hafnon (HfO₄Si), H interstitial next to a Si antisite on the Hf site, charge 0, spin 1/2, about C1 symmetry, nucleus: Si with 3 O at 1.68 to 1.74 Å, part of the defect and with the most spin / r²SCAN on HSE06 geometries (remark: this charge is never the stable one; the isotropic part lacks core polarization) / Si-29 contact hyperfine constant -2031 MHz / anisotropic ²⁹Si hyperfine constant b (A∥ = a + 2b) -56.9 MHz
3C-CSi, Pt substituting for Si, 3C polytype, charge +1, spin 1/2, about C1 symmetry, nucleus: Si with 4 C at 1.88 to 1.90 Å, 3.15 Å from the atom with the most spin / DD-PBE0 on HSE06 geometries (remark: the isotropic part lacks core polarization) / Si-29 contact hyperfine constant -16.0 MHz / anisotropic ²⁹Si hyperfine constant b (A∥ = a + 2b) -1.47 MHz
zinc-blende GeSi, F interstitial next to B substituting for Ge, an ordered alloy, charge -1, spin 1/2, about Cs symmetry, nucleus: Si with 4 Ge at 2.35 to 2.40 Å, 2.35 Å from the atom with the most spin / PBEsol on HSE06 geometries (remark: this charge is never the stable one; probably depends on the cell's size; the isotropic part lacks core polarization) / Si-29 contact hyperfine constant -49.6 MHz / anisotropic ²⁹Si hyperfine constant b (A∥ = a + 2b) -1.23 MHz
diamond cubic Si, substitutional S next to substitutional Pt, charge +1, spin 1/2, about C1 symmetry, nucleus: Si with 4 Si at 2.35 to 2.37 Å, 5.97 Å from the atom with the most spin / r²SCAN on HSE06 geometries (remark: the isotropic part lacks core polarization) / Si-29 contact hyperfine constant -24.3 MHz / anisotropic ²⁹Si hyperfine constant b (A∥ = a + 2b) -3.17 MHz
α-quartz GeO₂ in P3₁21, Si substituting for Ge next to F substituting for O, charge 0, spin 1/2, about C1 symmetry, nucleus: Si with 1 F at 1.60 Å and 3 O at 1.60 to 1.62 Å, part of the defect, 3.58 Å from the atom with the most spin / PBEsol on HSE06 geometries (remark: this charge is never the stable one; the isotropic part lacks core polarization) / Si-29 contact hyperfine constant -6.39 MHz / anisotropic ²⁹Si hyperfine constant b (A∥ = a + 2b) -0.37 MHz
monoclinic O₂Zr, Si substituting for Zr next to F substituting for O, charge 0, spin 1/2, on the O site with 4 Zr at a mean 2.21 Å, about C1 symmetry, nucleus: Si with 3 O at 1.66 to 1.68 Å, part of the defect and with the most spin / DD-PBE0 on HSE06 geometries (remark: this charge is never the stable one; the isotropic part lacks core polarization) / Si-29 contact hyperfine constant -1570 MHz / anisotropic ²⁹Si hyperfine constant b (A∥ = a + 2b) -60.7 MHz
beta-N₄Si₃ in P6₃/m, Ag substituting for Si, charge 0, spin 3/2, about Cs symmetry, nucleus: Si with 4 N at 1.71 to 1.74 Å, 4.13 Å from the atom with the most spin, mean of 2 alike / HSE (remark: the isotropic part lacks core polarization) / Si-29 contact hyperfine constant 5.16 MHz / anisotropic ²⁹Si hyperfine constant b (A∥ = a + 2b) -0.53 MHz
α-quartz SiO2 in P3221, Hf on Si's site next to Sn on Si's site, charge +1, spin 1/2, about C1 symmetry, nucleus: Si with 4 O at 1.61 to 1.62 Å, 4.74 Å from the atom with the most spin / HSE (remark: the isotropic part lacks core polarization) / Si-29 contact hyperfine constant 0.64 MHz / anisotropic ²⁹Si hyperfine constant b (A∥ = a + 2b) -0.10 MHz
cubic O₃Y₂ in Ia3̄, Si substituting for Y next to Al substituting for Y, charge 0, spin 1/2, on the Y site with 6 O at a mean 2.28 Å and the Y site with 6 O at a mean 2.28 Å, about C1 symmetry, nucleus: Si with 4 O at 1.66 to 1.69 Å, part of the defect, 3.81 Å from the atom with the most spin / r²SCAN on HSE06 geometries (remark: this charge is never the stable one; the isotropic part lacks core polarization) / Si-29 contact hyperfine constant -19.2 MHz / anisotropic ²⁹Si hyperfine constant b (A∥ = a + 2b) -0.70 MHz
monoclinic HfO₂, Si substituting for Hf next to Si substituting for Hf, charge -1, spin 1/2, about C1 symmetry, nucleus: Si with 4 O at 1.66 to 1.72 Å, part of the defect, 3.97 Å from the atom with the most spin / r²SCAN on HSE06 geometries (remark: this charge is never the stable one; the isotropic part lacks core polarization) / Si-29 contact hyperfine constant -5.47 MHz / anisotropic ²⁹Si hyperfine constant b (A∥ = a + 2b) 0.29 MHz